Calculated properties

MgB4 [Pnma, No. 62], (100)-oriented surface by r2SCAN+rVV10 → surface formation energy 2.11 J/m2
SrPdPb [Pnma, No. 62], (101)-oriented surface by DFT-r2SCAN → surface formation energy 0.59 J/m2